Calculated properties

According to GGA-PBEsol, LuGa3 (#221) (remark: not checked against measurements) has a ballistic conductance per area (across the (001) plane) of 0.825 ×10¹⁵ S/m², a ballistic conductance per area (across the (110) plane) of 0.826 ×10¹⁵ S/m², a ballistic conductance per area (across the (111) plane) of 0.811 ×10¹⁵ S/m² and a ballistic conductance per area (mean over all planes) of 0.826 ×10¹⁵ S/m².
At the RPBE ΔSCF on r2SCAN+rVV10 geometries level, an F atom (bonded to Ti, and to Si of the surface; one of 2 alike) of intact adsorbed TiF4 on Si-terminated bare CoSi2(111) surface (outermost trilayer Si-Co-Si) (coverage 0.91 per nm²) (remark: its lab check passed, but had no case like this) shows a core-level F 1s binding energy (from the Fermi level, calibrated to one measured line) of 685.50 eV.
At the r²SCAN level, a free-standing (100) nanofilm (thickness 1.94 nm) of RhAl (#221) (13 atomic layers, both faces Al-terminated, 300 K, current along [010], by projection on atomic spheres) (remark: magnetic here, unlike the bulk, perhaps spuriously) shows a share of the ballistic conductance (layer 1 from the top, Al) of 4.4 %, a share of the ballistic conductance (layer 2 from the top, Rh) of 20.1 %, a share of the ballistic conductance (layer 3 from the top, Al) of 1.1 %, a share of the ballistic conductance (layer 4 from the top, Rh) of 11.6 %, a share of the ballistic conductance (layer 5 from the top, Al) of 1.0 % and a share of the ballistic conductance (layer 6 from the top, Rh) of 11.3 %.
According to rev-vdW-DF2//r2SCAN+rVV10, the etch step (*Ge)2SiCl2 + Cl(g) → (*Ge)SiCl3 + *Ge• (Cl• breaking the Si-Ge back bond, from the Si side; once the site has reacted with 1 Cl2; Ge in place of two of the site's Si neighbours) on dimer-reconstructed Si(100)-(2×1) surface with each dimer atom capped by one Cl (1.18 nm² cell) (remark: r2SCAN+rVV10 missed its lab check on barriers; includes the strain of a crowded layer; semilocal DFT tends to lower or remove radicals' barriers; the path was followed in a higher electronic state; the saddle may be that of another motion; without the halogen atom's spin-orbit coupling) has a transition-state energy (relative to the separated reactants) of -0.44 eV.
According to transition-state theory on ωB97M(2)//PBE0-D3(BJ), the gas-phase reaction SiH3Cl + H2O → SiH2Cl(OH) + H2 (remark: not checked against measurements; the barrier from the reactants' complex may be much higher) has a log10 of the rate per molecule in s⁻¹ under 100 Pa of the co-reactant (200 °C) of -12.1, a log10 of the rate per molecule in s⁻¹ under 100 Pa of the co-reactant (300 °C) of -9.4 and a log10 of the rate per molecule in s⁻¹ under 100 Pa of the co-reactant (400 °C) of -7.5.
According to r²SCAN, (Zn, Zr)-codoped w-AlN with Zn on 8.33% and Zr on 8.33% of cation sites ((0001) film at -1% biaxial strain, one quasi-random Al40Zn4Zr4N48 cell, single domain) (remark: not checked against measurements) has a piezoelectric constant e33 of 1.51 C/m², a piezoelectric constant e31 of -0.70 C/m², a piezoelectric constant e15 of -0.39 C/m² and a piezoelectric constant e31,f of a clamped film of -1.21 C/m².
According to r²SCAN, an O atom (bonded to 2 In and 2 Zn; 2.77 Å from the defect) at interstitial H (charge +1; as a hydroxyl; nearest metals Zn at 2.6 Å, Zn at 2.6 Å, In at 2.6 Å, Zn at 2.8 Å and Zn at 2.8 Å) in amorphous In-Ga-Zn oxide (In:Ga:Zn = 5:1:6) (remark: not checked against measurements; a learned potential made the glass; includes a lasting rearrangement of the glass; without the cell's charged background, about 0.2 eV higher per unit of positive charge; with the core hole its sign may differ) has an initial-state O 1s binding-energy shift (relative to its element's mean in the defect-free film) of 0.13 eV and an initial-state O 1s binding-energy shift (relative to the same atom without the defect) of -0.01 eV.
At the r2SCAN with HSE06 band edges level, Cu_Ga in β-Ga2O3 (#12) (on the 4i site with 6 O neighbours at a mean 2.00 Å) (remark: this method missed its lab check on levels) shows a zero phonon line (hole capture at charge -1) of 2.65 eV, a relaxation energy (hole capture at charge -1) of 0.83 eV, a mean phonon energy (hole capture at charge -1) of 56 meV, a lower bound on the Huang Rhys factor (hole capture at charge -1) of 14.7, a classical barrier to nonradiative capture (hole capture at charge -1) of 1.01 eV and an emission width at 300 K (hole capture at charge -1) of 0.57 eV.
At the r2SCAN on r2SCAN+rVV10 geometries level, a Pca2_1 Hf0.5Zr0.5O2 (111) slab in vacuum (5 cation layers) (polar axis c, Hf and Zr in alternate planes, with 4 HF taken up on each face per 45 Å² cell) (remark: not checked against measurements) shows an energy of the crystal that it was cut from relative to the bulk monoclinic (P21/c) phase of 54.6 meV per cation.
At the rev-vdW-DF2 level, the elementary step SiH4(ads) + Br(ads) → SiH3(ads) + HBr(ads) on tetragonal MoSi2(112) with Si termination shows a Si-H distance in the transition state (breaking bond) of 1.78 Å, a H-Br distance in the transition state (forming bond) of 1.82 Å, a magnitude of the transition state's imaginary frequency (rigid slab) of 623 cm-1, a net Bader charge on the adsorbate in the transition state of -0.33 e and a zero-point correction to the forward barrier of -0.09 eV.
According to r²SCAN, N on O's site in amorphous InGaZnO4 of low density (5.24 g/cm³) (at an O site originally bonded to Zn at 1.86 Å, Zn at 1.89 Å, In at 2.05 Å) (remark: a learned potential made the glass; not checked against measurements, and a related check on crystals missed; one site in one model) has a transition level above valence band (+1/-1) of 0.53 eV.
At the r2SCAN+rVV10 level, an anatase TiO2 supercell of 8 formula units with 2 Y substituting for Ti and 2 Cl for O (lowest arrangement found, stress-free, space group P-1, the ideal anatase cell's axes a ≤ b) (remark: this method missed its lab check; functionals give different forms of the anatase cell) shows a soft-mode frequency along a of 288 cm-1, a soft-mode frequency along b of 57 cm-1, a soft-mode frequency along c of 57 cm-1, a soft-mode share of the ionic permittivity along a of 0.22, a soft-mode share of the ionic permittivity along b of 0.12 and a soft-mode share of the ionic permittivity along c of 0.14.
At the RPA+rSE@PBEsol//r2SCAN+rVV10 level, pyridine adsorbed on chlorinated monoclinic HfO2(-111), with 2.3 terminal Cl and 6.9 bridging Cl per nm² (coverage 0.76 per nm², intact) (remark: not checked against measurements) shows an adsorption energy (negative if bound) of -0.51 eV.
According to r2SCAN+rVV10, the reaction O-H* + SiH(NMe2)3 → O-SiH(NMe2)2* + HNMe2 (first ligand exchange) on hydroxylated monoclinic ZrO2(-111), with 4.5 bridging OH per nm² (1.33 nm² cell) has a length of the new Si-O bond in the product of 1.65 Å.
According to r²SCAN, a Zn atom (bonded to 6 O at 2.03 to 2.44 Å) in amorphous multicomponent oxide with In, Ga and Zn cations in a mole ratio of 1:1:4 (defect-free, quenched sample 3) (remark: such values missed their lab check; a learned potential made the glass) has a quadrupole coupling C_Q of ⁶⁷Zn of 14.6 MHz and a field-gradient asymmetry η of 0.73.
At the rev-vdW-DF2 level, SiBrCl adsorbed on the Si-terminated TaSi2(10-12) surface (remark: this method missed its lab check) shows a formation energy (against HCl(g), SiH4(g), HBr(g) and H2(g)) of -2.22 eV.
According to ωB97M-V//ωB97X-D3(BJ), the electron-induced heterolytic cleavage SbHBr → SbH⁺ + Br⁻ in the gas phase (remark: not checked against measurements) has a thermochemical threshold energy at 0 K of 7.91 eV.
At the B2GP-PLYP-D3(BJ)//ωB97X-D3(BJ) level, gaseous TaHF3 (name: trifluorohydridotantalum) (remark: not checked against measurements) shows a vertical ionization energy of 8.46 eV, an adiabatic ionization energy of 7.61 eV, a vertical electron affinity of 0.48 eV, an adiabatic electron affinity of 1.22 eV and an anion vertical detachment energy of 2.02 eV.
At the r2SCAN with a full core hole level, an O atom (neighbours Ga at 1.90 Å (which has 3 O), In at 2.07 Å (5 O), In at 2.33 Å (6 O), In at 2.40 Å (5 O); 2.42 Å from the defect) at an O vacancy (charge 0; the missing O was bonded to 2 In and 1 Ga; nearest metals Ga at 1.6 Å, In at 1.8 Å, In at 1.9 Å, In at 3.1 Å and Ga at 3.3 Å) in amorphous In-Ga-Zn oxide (In:Ga:Zn = 4:2:3) (1 eV broadening, energy scale calibrated to ZnO's measured peak) (remark: such values missed their lab check; a learned potential made the glass) shows an onset of the O K-edge absorption (where the cross-section reaches 0.25 Mb) of 531.63 eV, a centroid of the O K-edge absorption (over 528 to 548 eV) of 538.29 eV, a peak energy of the O K-edge absorption (1st of 3 peaks) of 533.1 eV, a peak energy of the O K-edge absorption (2nd of 3 peaks) of 536.5 eV and a peak energy of the O K-edge absorption (3rd of 3 peaks) of 544.2 eV.
At the B3LYP-D4/C-PCM level, the intermediate in the aqueous cleavage of the Hf-N bond of Hf(NH2)3-NHHf(NH2)3 (a cluster model of a nitrogen-rich nitride of Hf) by HF (3 further explicit waters, etchant at 1 mol/L, a path on which the metal first binds the new group; at this point: with the bond whole and a new group other than water on the metal) shows a Hf-N distance (bond to the leaving group) of 2.289 Å.
At the ωB97M-V/SMD//B3LYP-D4 with no outer waters level, aqueous [Co(C3H4N2)(H2O)5]³⁺ (octahedral, singlet, ligand bound by 1 ring N, protonated at ring N; ligand, in any protonation state: pyrazole) shows a HOMO energy of -10.280 eV, a LUMO energy (may be a diffuse state) of -1.488 eV, a continuum solvation energy of -1888.3 kJ/mol and a dipole moment (about the center of mass) of 13.30 D.
At the DLPNO-CCSD(T)/CBS//B3LYP-D4 plus ωB97M-V/SMD solvation level, Si-O bond breaking by HF2⁻(aq) in SiO2 modeled as a Si(OSiH3)2(OH)-OSiH3 cluster (3 further explicit waters, etchant at 1 mol/L, associative path) (remark: this method missed its lab check) shows a Gibbs energy of the product complex relative to the separated reactants (25 °C) of 26.7 kJ/mol.
According to r2SCAN-D4//ωB97X-D3(BJ), gas-phase negative ion formation via e⁻ + FNO → NF + O⁻ (remark: not checked against measurements) has a thermochemical threshold energy at 0 K of 4.26 eV.
At the ωB97M-V//ωB97X-D3(BJ) level, the gas-phase dissociation NbOF3⁻ → NbOF2⁻ + F (remark: not checked against measurements) shows a dissociation energy at 0 K of 5.76 eV.
According to harmonic transition-state theory on r2SCAN+rVV10//rev-vdW-DF2, the reaction Ir(hfac)* → Ir* + hfac* on Ir(211) (hfac: hexafluoroacetylacetonate) (remark: the same calculation in rev-vdW-DF2 missed its lab check on barriers; the barrier may be too low, as DFT didn't follow the whole path) has a log10 of the forward rate constant in s⁻¹ (200 °C) of 4.3, a log10 of the forward rate constant in s⁻¹ (300 °C) of 5.9, a log10 of the forward rate constant in s⁻¹ (400 °C) of 6.9 and a log10 of the backward rate constant in s⁻¹ (300 °C, per site at unit coverages) of 6.3.
At the LC-ωPBE-D3(BJ)/SMD//B3LYP-D4 with no outer waters level, the reaction [Ta(C3H2O4)(OH)3(H2O)] + C3H4O4 ⇌ [Ta(C3H2O4)(C3H3O4)(OH)2(H2O)] + H2O in aqueous solution (ligand, in any protonation state: malonate) (remark: not checked against measurements, and ωB97M-V/SMD's mean absolute error on binding constants is 8.1 log units) shows a log10 of the equilibrium constant at 25 °C of -3.3.
According to r2SCAN+rVV10, an adatom of Ti on free-standing monolayer SnO (remark: the electrons may not be bound; the same atoms are lower as another defect; an unsure charge correction; such values missed their lab check) has a transition level above valence band (0/-2) of 3.92 eV, a transition level below conduction band (0/-2) of -0.50 eV and a transition level relative to the vacuum level (0/-2) of -1.93 eV.
At the PBE0-D3(BJ)//ωB97X-D3(BJ) level, dissociative ionization of gaseous HCOOH into HOCH + O⁺ + 2 e⁻ by electron impact (parent molecule: formic acid) shows a thermochemical threshold energy at 0 K of 21.48 eV.
According to ωB97M-V//ωB97X-D3(BJ), the gas-phase dissociation RhCp(py) → RhCp + pyridine (py: pyridine) (remark: not checked against measurements) has a bond dissociation energy at 0 K of 1.88 eV.
According to RPBE//rev-vdW-DF2, CH3C(O)2N* dissociation to CH3C(O)O* + N* at the (111) surface of copper has an activation barrier from the adsorbed reactant of 0.19 eV.
At the ωB97M-V/C-PCM//B3LYP-D4 level, the aqueous cleavage of the Si-N bond of Si(NH2)2(OH)-NHSiH3 (a cluster model of silicon nitride) by acetic acid (3 further explicit waters, etchant at 1 mol/L, associative path) (remark: this method missed its lab check) shows a Gibbs energy of the seventh transition state relative to the separated reactants (Si-N breaks, 25 °C) of 25.4 kJ/mol and a Gibbs energy of the product complex relative to the separated reactants (25 °C) of -34.1 kJ/mol.
At the PBE0-D3(BJ) level, the gas-phase reaction FeCpEt(CO)2 → FeCp(CO)2 + Et shows a Fe-C distance to the leaving ligand in the reactant of 2.043 Å, a total Wiberg-Mayer bond order to the leaving ligand of 0.65, a relaxed force constant of the bond that breaks of 171 N/m, a Bader charge on the leaving ligand in the reactant of -0.22 e and an electronic dissociation energy to unrelaxed fragments of 212 kJ/mol.